DFT results

We ran PET-OMAD-S (machine-learned potential) on Nb4Si3C in Pm-3m (remark: doubtful: the cell and its end members may not have kept one structure) and found that its mixing enthalpy with respect to Fm3̄m NbC and Fm3̄m NbSi is 263.5 meV atom⁻¹.